Computed values

compound	symmetry	system	theory	remark	result
NiSi2	Pnnm	-	PBEsol+DMFT	-	largest long-lived d-shell local moment in the paramagnetic state 0.013 Bohr magnetons; maximum instantaneous local moment of a d shell 0.975 Bohr magnetons; quasiparticle mass renormalization 1.067
TiV2MoO6	R3	+1.2% biaxial strain in the (11-20) plane	r2SCAN meta-GGA	doubtful	c-axis length 14.47 Å; mass per unit volume 5.394 g cm⁻³; average nearest-neighbor distance 1.984 Å; shortest Ti nearest-neighbour distance 1.923 Å; maximum distance from Ti to its first-shell neighbors 2.084 Å; strain perpendicular to the (11-20) plane -1.405 %
Ba2CrSbO6	C2/m	on the lattice of Sr2CrSbO6	HSE06 hybrid DFT	-	calculated E_g 2.95 eV
Ga3PBi2	P3m1	-	DFT-LDA	-	calculated E_g 0.00 eV
rhombohedral TeS2	No. 166	biaxially strained by -2% in the (0001) plane	r2SCAN+D3(BJ)	without LO-TO splitting	ω_max(Γ) 315 cm^-1
tetragonal AgZnNO4	No. 82	-	TPSS	doubtful: it includes the strain energy of another functional's geometry	E_form -0.19 eV/atom
Ta2WCO2	Amm2	-	r2SCAN meta-GGA	-	mass per unit volume 14.64 g cm⁻³; average nearest-neighbor distance 2.205 Å; lattice constant a 3.037 Å; length of lattice vector b 2.875 Å; c-axis length 15.32 Å; average O-site bond length (6 nearest neighbors) 2.300 Å
monoclinic TlSbCl6	No. 12	-	r2SCAN meta-GGA	-	Debye temperature from elastic wave velocities 102.1 K
Rb3K3Hg3Te2Se	Imm2	at 3 GPa	r2SCAN meta-GGA	-	calculated E_g 2.33 eV
Zr4GeC2S	P-6m2	-	GGA-PBEsol	-	intrinsic resistivity at 300 K 46.6 μΩ-cm
monoclinic Rb5TlC2O6F2	No. 6	-	GGA-PBEsol	-	calculated E_g (direct) 3.808 eV
monoclinic BaCuBSe3	No. 12	under 6 GPa	r2SCAN+D3(BJ)-ATM+SOC	-	calculated E_g 0.80 eV
trigonal yttrium oxide (Y6O)	No. 162	in the Sc6O lattice	GGA-PBEsol	-	phonon-limited in-plane resistivity ρ_ab at 300 K 98.30 μΩ-cm; phonon-induced electrical resistivity in the c direction at 300 K 67.48 μΩ-cm; electron-phonon mass enhancement parameter λ 0.841; electron mean free path (EMFP) at 300 K 1.678 nm
trigonal cadmium lanthanum sulfide (Cd2LaS3)	No. 164	-	GGA-PBEsol	-	E_form -1.04 eV/atom
trigonal W2S3Te	No. 156	uniaxial strain ∥ [11-20]: +1%	r2SCAN+D3(BJ)	-	mean transverse strain ε_trans -0.184 %
HfSnSe2Te2	P-3m1	-	HSE12s	-	calculated E_g 0.00 eV
tetragonal La-Rh-Ni-Ga compound LaRhNiGa2	No. 119	-	PET-OMat-S (machine-learned potential)	-	minimum optical phonon frequency ω_min at the Γ point (imaginary modes negative) 92.31 cm^-1
rhombohedral Ga3Al2AsSb4	No. 160	[0001] axis strained by -2.4%, remaining dimensions unchanged	SCAN	-	mean density of states in a window of roughly ±0.2 eV centred on E_F 0.042 states/eV per atom
monoclinic Sn4Si3Ge	No. 8	-	r2SCAN meta-GGA	-	mass per unit volume 4.763 g cm⁻³; average nearest-neighbor distance 2.500 Å; lattice constant a 15.87 Å; length of lattice vector b 4.253 Å; c-axis length 7.364 Å; conventional unit cell angle β 117.6 degrees
AlB2-type HfB2	-	-	r2SCAN meta-GGA	-	product of resistivity and electron mean free path along the c direction 23.19 10⁻¹⁶ Ω m²
trigonal Mn2SiMoC4	No. 156	-	GGA-PBEsol	without LO-TO splitting	ω_max(Γ) 810 cm^-1
Pt3Cu	Cmmm	-	GGA-PBEsol	-	intrinsic resistivity at 300 K 5.5 μΩ-cm
LaScCo4Ni2C2	I4/mmm	-	PET-OMat-S (machine-learned potential)	-	bulk modulus B_0 171 GPa
rhombohedral scandium gallium aluminum nitride (ScGaAl2N4)	No. 160	-	HSE06 hybrid DFT	-	calculated E_g (direct) 3.914 eV
cubic radium zinc tungsten oxide (Ra2ZnWO6)	No. 225	-	revTPSS	doubtful: it includes the strain energy of another functional's geometry	E_form -2.37 eV/atom
delafossite PdCoO2	No. 166	biaxially strained by -1.6% in the (10-10) plane	r2SCAN+SOC	-	mean density of states in a window of roughly ±0.2 eV centred on E_F 0.113 states/eV per atom; strain energy E_s 8.339 meV per atom; average of the two in-plane principal stresses (tension taken as positive) -8.483 GPa
tetragonal Ca-Ag-Zn compound Ca2AgZn	No. 123	-	optB88-vdW	doubtful	mean magnitude of the group velocity on the Fermi surface 4.849 10⁵ m/s
orthorhombic Be3CdSe2Te2	No. 42	-	HSE06 hybrid DFT	-	calculated E_g 2.34 eV
Ga2AlBSb4	P3m1	-	OFR2	-	volume 25.9 Å³/atom
In3GaAs2Sb2	C2/m	-	r2SCAN meta-GGA	-	calculated E_g 0.00 eV
Ba3Sr3S2Se4	C2	-	r2SCAN meta-GGA	-	average ε_∞ 4.621; n_avg (long-wavelength limit, mean over directions) 2.150
orthorhombic indium aluminum antimonide (InAl4Sb5)	No. 44	biaxially strained by +3% in the (001) plane	r2SCAN meta-GGA	-	calculated E_g 1.06 eV